Simulation summary

* bare W(110) surface, surface W atom (bonded to 10 W, and to C of the adsorbate; level with the adsorbate-free surface's top heavy atom) beside the adsorbed product of the step SiMe3* → SiMe2* + Me* (earlier: SiMe3(NMe2) dissociates at its bond to NMe2), adsorbed at a surface density of 0.88 × 10¹⁴ per cm²: PBEsol ΔSCF on r2SCAN+rVV10 geometries (remark: its lab check passed, but had no case like this; the product may have lower forms) W 4f7/2 core-electron binding energy (CEBE) from EF on a scale anchored to one measured line 31.20 eV, W 4f7/2 binding energy shift relative to the substrate peak -0.19 eV